Within r2SCAN+rVV10, the reaction O-GaEt2* + H2O2 → O-GaEt(OOH)* + C2H6 (co-reactant's ligand exchange; following O-H* + GaEt3 → O-GaEt2* + C2H6; the grafted Ga is bonded to one O and one OH of the surface) on hydroxylated α-cristobalite SiO2(101) (single silanols, 4.9 OH/nm²) (simulation cell of area 1.63 nm²) is found to have a Ga-O distance at the transition state (a bond that the reaction forms) of 2.08 Å, a H-O distance at the transition state (a bond that the reaction forms) of 1.41 Å, a H-C distance at the transition state (a bond that the reaction forms) of 1.38 Å, a O-H distance at the transition state (a bond that the reaction breaks, shorter of two) of 1.06 Å, a O-H distance at the transition state (a bond that the reaction breaks, longer of two) of 1.30 Å and a Ga-C distance at the transition state (a bond that the reaction breaks) of 2.15 Å.